r²SCAN+rVV10 run on amorphous Al2O3 with 7.2 OH per nm², surface O atom (bonded to H and 2 Al; donating an H bond to O; 2.5 Å below the adsorbate-free surface's top heavy atom) beside intact adsorbed BH3, coverage 0.90 per nm² (remark: one small patch, and a learned potential made the glass; the surface is metastable, as it has a lower form; a bond of the surface opens) finished: bond length O-H = 1.01 Å, shortest bond length O-Al = 1.79 Å, longest bond length O-Al = 1.80 Å, hydrogen-bond length from H to its acceptor (donated to O) = 1.64 Å